{"compound": "InGaZnO4 in the amorphous phase", "system": "In atom (bonded to 4 O; to 5 O without the defect; 2.70 Å from the defect) at interstitial H (charge -1; as a hydroxyl; nearest metals Zn at 2.6 Å, Ga at 2.7 Å, In at 2.7 Å, Zn at 2.8 Å and Ga at 2.8 Å)", "method": "HSE06 on r2SCAN geometries", "remark": "such values missed their lab check, which had only other elements; a learned potential made the glass; metals trap two of the electrons, and in HSE06 such forms are almost never as stable as charge +1", "¹¹⁵In nuclear quadrupole coupling constant (C_Q) [MHz]": -242}
{"compound": "amorphous SiO2 with 4.1 OH per nm²", "system": "band of the O-H stretch of weakly hydrogen-bonded OH bonded to Si (one mode per cell) at the reacting site after the step O-H* + SiH2I2 → O-SiH2I* + HI, 1.5 nm² cell", "method": "GGA-PBEsol", "remark": "not checked against measurements; one small patch, and a learned potential made the glass; the product may have lower forms; rough, from few k-points", "sum of the two in-plane components of the infrared intensity per cell [km/mol]": 1600}